DFT results

O-Ru(PhEt)(Et-chd·H)* on a-SiO2 (4.1 OH per nm²), formed by reaction of Ru(PhEt)(Et-chd) with O-H*, H2 adsorbed, 1.45 nm² cell by transition-state theory on HSE06-D3(BJ)//r²SCAN+rVV10 (remark: not checked against measurements; one patch of a glass that a learned potential made; the precursor's own reaction is doubtful; the slab has a lower form) → decadic logarithm of the molecular desorption rate constant in s⁻¹ at 350 °C 13.1, decadic logarithm of the molecular desorption rate constant in s⁻¹ at 450 °C 13.1
bare W(110), methoxo(methyl)bis(methylcyclopentadienyl)hafnium adsorbed on a full inhibitor layer of pyridine (bound by pyridine → C5H4N* + ½ H2; 4.7 per nm²), 1.48 nm² cell by transition-state theory on r²SCAN+rVV10 (remark: not checked against measurements; with estimated vibrations) → decadic logarithm of the molecular desorption rate constant in s⁻¹ at 150 °C 11.7